Simulation summary

polar orthorhombic Hf0.5Zr0.5O2 (space group 29) with a cation-site Si fraction of 3.12%, unstressed, disorder represented by a single Zr16Hf15SiO64 quasirandom cell by r²SCAN+rVV10 -> V per cation 33.31 Å³, average anion off-centering along the polar direction, relative to the fluorite sites 0.275 Å